DFT results

When Rb4Cu2Fe4O9 (C2) is calculated with DFT-r2SCAN, the volume is 17.8 Å³ per atom.
We ran r²SCAN+rVV10 on CsVOF3 (P4212) and found that its formation energy is -3.10 eV per atom.
We ran a test of r²SCAN+U's magnetic order (no splitting calculated) on BiCoO(AsO4) (P-1) and found that its mean altermagnetic splitting in HSE06 is 0.000 eV.
When AlSi3C4H (P-3m1) is calculated with DFT-HSE06, the computed band gap is 3.23 eV.
When manganous chloride (I-42d) is calculated with r²SCAN+U, the volume is 28.2 Å³ per atom.
We ran r²SCAN+rVV10 on ferric antimonate (Cmmm) and found that its largest atomic moment is 3.93 μB, its magnetisation is 0.00 T and its lead of parallel spins over the best other order is -52 meV per magnetic atom.
We ran DFT-PBE on Y2CoAg (Fm-3m) and found that its largest atomic moment is 0.78 μB, its magnetisation is 0.05 T, its size of the spin polarisation at Fermi level is 2 % and its lead of parallel spins over the best other order is 25.8 meV per magnetic atom.
When UPd2Al3 (P6/mmm) is calculated with DFT-r2SCAN, the density is 8.31 g/cm³, the cohesive energy is 4.79 eV/atom and the states at Fermi level is 0.43 per eV per atom.
We ran DFT-r2SCAN on SrFeNiAs2 (I-4m2) and found that its net magnetic moment is 0.00 μB per atom.
We ran r²SCAN+D4 on H2SiO (P-4) and found that its formation energy is -1.08 eV per atom.
We ran DFT-r2SCAN on CeCuSe2 (P21/c) and found that its density is 6.57 g/cm³, its energy above competing phases is -27 meV/atom and its cohesive energy is 4.71 eV/atom.
When KHgAs (P63/mmc) is calculated with r²SCAN+rVV10, the formation energy is -0.45 eV per atom.
We ran DFT-r2SCAN on LiLaTa2O7 (I-4m2) and found that its computed least direct gap is 3.04 eV.
When NOCl (Pnma) is calculated with DFT-HSE06, the computed band gap is 3.23 eV.
When Ir3TeBr7 (P3m1) is calculated with G0W0@r²SCAN (with r²SCAN's spin-orbit coupling added), the computed least direct gap by G0W0 with spin-orbit coupling is 2.22 eV and the computed excess of the least direct gap over the band gap by G0W0 with spin-orbit coupling is 0.00 eV.
When platinous iodide (P-1) is calculated with r²SCAN+rVV10, the density is 7.56 g/cm³ and the cohesive energy is 3.13 eV/atom. In the lab, PtI2 (P21/c) shows a density of 7.65 g/cm³. In the lab, PtI2 (phase not stated) shows a cohesive energy of 2.87 eV per atom (heats of formation).